compound & symmetry & functional & remark & result \\
\hline
Mn3B2 & P4/mbm & DFT (r2SCAN) & - & bulk modulus K 248 GPa \\
Cu2Sb2S5 & C2/m & r2SCAN+rVV10 & metallic, and in good metals electrons carry most of the heat & B/G ratio 2.67; longitudinal speed of sound 3.55 km/s; transverse sound velocity 1.77 km/s; average sound speed v$_{avg}$ 1.99 km/s; T$_{Debye}$ 213 K; minimum lattice thermal conductivity κ$_{min}$ 0.51 W m⁻¹ K⁻¹ \\
ThTeS & Pnma & r2SCAN+rVV10 & - & ΔE$_{hull}$ 0.0 meV per atom; cohesive energy 5.95 eV atom⁻¹; volumetric mass density 8.25 g/cm3; ΔE$_{f}$ with SOC -1.968 eV atom⁻¹ \\
Sn$_{5}$As$_{4}$Se & C2/m & DFT (r2SCAN) & - & atomic volume 24.3 Å³/atom \\
K$_{2}$TcBr$_{4}$Cl$_{2}$ & C2/m & r2SCAN+rVV10 & - & Néel temperature 7.5 K; MFA critical temperature T$_{c}$ 25 K; θ$_{CW}$ -65 K; width of the magnon spectrum 7.7 meV; speed of the fastest magnons 6.1 km/s \\
GdIBr & Pm & hybrid DFT (HSE06) & - & theoretical E$_{g}$ (direct) 1.12 eV; theoretical E$_{gap}$ with SO coupling 1.10 eV \\
AuTiS2 & R-3m & DFT (r2SCAN) & - & Au 5d electron count per atom (filled states) 9.6; occupied Au 5d band centre relative to E$_{F}$ -3.88 eV; Ti 3d electron count per atom (filled states) 2.8; occupied Ti 3d band centre relative to E$_{F}$ -3.11 eV; S 3p electron count per atom (filled states) 4.6; occupied S 3p band centre relative to E$_{F}$ -4.33 eV \\
Sc$_{8}$CAs$_{3}$Te$_{4}$ & R$\bar{3}$m & DFT (r2SCAN) & - & CIELAB lightness L* 64; a* (CIELAB colour) 3; colour coordinate b* -4; colour coordinate C* (CIELAB) 5 \\
FeNiP$_{4}$ & P2/m & DFT (r2SCAN) & metallic, and in good metals electrons carry most of the heat & B/G ratio 1.31; longitudinal speed of sound 8.09 km/s; transverse sound velocity 4.98 km/s; average sound speed v$_{avg}$ 5.49 km/s; T$_{Debye}$ 691 K; minimum lattice thermal conductivity κ$_{min}$ 1.8 W m⁻¹ K⁻¹ \\
TbCuIn & P$\bar{6}$2m & DFT (r2SCAN) & - & In 5p electron count per atom (filled states) 2.5; occupied In 5p band centre relative to E$_{F}$ -2.44 eV \\
Hf$_{7}$TiO$_{16}$ & P$\bar{1}$ & r2SCAN shifted to the HSE06 gap & - & principal refractive index at 589 nm (axis inclined 44° to c) 2.09; index of refraction at 39° to the a-axis for a wavelength of 589 nm 2.16; refractive index at 589 nm for light polarized at 35° to b 2.17 \\
C4H7NO6P2S2 & P-1 & r2SCAN+rVV10 & - & average Bader volume per C atom 10.3 Å^3; average Bader volume per H atom 3.0 Å^3; average Bader volume per P atom 3.4 Å^3; average Bader volume per O atom 17.4 Å^3; average Bader volume per N atom 12.5 Å^3; average Bader volume per S atom 22.8 Å^3 \\